Calculated properties

r2SCAN gives tetragonal CaLa2MgIr (P4/mmm) an unscreened Drude plasma frequency ħω_p of 3.22 eV, a lowest of the three principal unscreened plasma energies of 2.76 eV, an energy of the lowest plasmon mode of 11.29 eV, a solar absorptance of an opaque sample of 43 %, a visible transmittance T_vis at a film thickness of 10 nm of 30 % and a width of the photon-energy range with hyperbolic dispersion of 0.00 eV.
r²SCAN+rVV10 predicts that trigonal Cs3BaPb2Cl9 (P-3m1) has an average Bader volume of Cs of 42.7 Å3, an average Bader volume of Ba of 27.0 Å3, an average Bader volume of Pb of 22.9 Å3 and an average Bader volume of Cl of 37.2 Å3.
r²SCAN shifted to the HSE06 gap + spin-orbit coupling predicts that NaTlZnCl4 (P21/m) has a n∞ of 1.82, a high-frequency relative permittivity of 3.33, a real part of the complex refractive index at 589 nm of 1.87, a Δn(λ → ∞) of 0.066, a Δn(589 nm) of 0.075 and an Abbe number of 28.
r2SCAN gives tetragonal NiPd2Ag (P4/mmm) an average Bader volume of Ni of 10.6 Å3, an average Bader volume of Pd of 15.8 Å3 and an average Bader volume of Ag of 15.8 Å3.
r²SCAN+rVV10 predicts that triclinic C22H18Cu4I4N4S2 (P-1) has an electron m* (∥ a) of 8.5 m_0.
r2SCAN gives orthorhombic Pd5Pt6Ga (Immm) a mean atomic volume of 15 A^3/atom.
r2SCAN predicts that BaAg4Sn (F-43m) has a barium 5p occupation number per atom of 6.0, a barycentre of the filled part of the Ba 5p band referenced to the Fermi energy of -13.60 eV, a silver 4d occupation number per atom of 9.9, a barycentre of the filled part of the Ag 4d band referenced to the Fermi energy of -4.72 eV, a tin 5s occupation number per atom of 1.7 and a barycentre of the filled part of the Sn 5s band referenced to the Fermi energy of -6.84 eV.
r²SCAN+rVV10 predicts that Ba2PdS3 (Immm) has a formation energy from the elements of -1.7 eV atom⁻¹.
r2SCAN predicts that LaFeGaAl2 (P4/mmm) has a mean atomic volume of 19 A^3/atom.
r²SCAN+rVV10 predicts that triclinic C16H13F6N5O (P1) has a hole effective mass at 11° from the a axis of 1.3 m_0 and an effective mass of holes at 13° to the b-axis of 5.1 m_0.
r²SCAN shifted to the HSE06 gap + spin-orbit coupling gives monoclinic BiIBr4 (C2/c) a n∞ of 2.29, a high-frequency relative permittivity of 5.26, a real part of the complex refractive index at 589 nm of 2.55, a Δn(λ → ∞) of 0.486, a Δn(589 nm) of 0.583 and an E_onset (direct absorption, α = 1/μm) of 2.35 eV.
r²SCAN+rVV10 predicts that tetragonal RbNiPS4 (I4/mcm) has an in-plane (ab) electron effective mass of 1.3 m_0 and a me*[001] of 0.82 m_0.
r2SCAN gives monoclinic Sc5In (Cm) a resistivity × MFP, worst axis of 105 ×10⁻¹⁶ Ω m².
r²SCAN+rVV10 predicts that hexagonal BaTiTe3 (P6_3/mmc) has a bare plasma frequency ωpl of 1.94 eV, a Fermi-surface rms average of vF of 3.33 ×10⁵ m/s, a product of resistivity and mean free path of 48.0 ×10⁻¹⁶ Ω m², a lowest free-carrier plasma energy of 1.50 eV, a Drude plasma energy (maximum over directions) of 2.61 eV and a product of resistivity and electron mean free path along the most favourable axis of 30.2 ×10⁻¹⁶ Ω m².
r2SCAN gives Y6C3Te (P21/m) a computed band-gap energy of 0.0 eV.
r²SCAN+rVV10 predicts that triclinic C14H12CuN2O10 (P-1) has an average QTAIM charge of N of -1.32 e, an average QTAIM charge of H of 0.39 e, an average QTAIM charge of Cu of 1.21 e, an average QTAIM charge of C of 0.65 e and an average QTAIM charge of O of -1.24 e.
r²SCAN shifted to the HSE06 gap gives orthorhombic LaZn3P3 (Pnma) a n∞ of 3.63, a high-frequency relative permittivity of 13.2, a real part of the complex refractive index at 589 nm of 4.26, a Δn(λ → ∞) of 0.131, a Δn(589 nm) of 0.241 and an E_onset (direct absorption, α = 1/μm) of 1.05 eV.
r2SCAN predicts that rhombohedral Rb3Y3NpO8 (R-3m) has an E_hull of 37 meV per atom, a cohesive energy (E_coh) of 5.85 eV atom⁻¹, a ρ of 5.33 g cm⁻³ and an E_form (SOC) of -3.068 eV atom⁻¹.
r2SCAN predicts that Ba2MgZn4Sn3 (P-4m2) has a spectral reflectance R(λ) at 450 nm of 54 %, a spectral reflectance R(λ) at 550 nm of 55 %, a spectral reflectance R(λ) at 633 nm of 53 % and a spectral reflectance R(λ) at 650 nm of 52 %.
r2SCAN predicts that CaYMg14 (P4/mmm) has an average QTAIM charge of Ca of 1.17 e, an average QTAIM charge of Y of 0.92 e and an average QTAIM charge of Mg of -0.15 e.
r²SCAN+U gives tetragonal K2CuPdF6 (I4/mmm) a mean atomic volume of 14 A^3/atom.
r2SCAN predicts that EuPt2H6 (P4/mmm) has a visible transmittance T_vis at a film thickness of 10 nm of 57 %, a width of the photon-energy range with hyperbolic dispersion of 0.00 eV and an average interband contribution to Im(ε) in the 800–2500 nm range of 38.
r2SCAN predicts that La3ScIn4 (P4/mmm) has a shear elastic modulus of 25.2 GPa, a modulus of elasticity of 65.6 GPa, a Poisson's ratio of 0.30, a ρ of 6.68 g cm⁻³, a bulk modulus B of 54.7 GPa and an A^U of 2.5.
r²SCAN+U gives trigonal Sr3Cr2MoO9 (P-3m1) a largest sphere-integrated spin magnetic moment of 2.27 μ_B.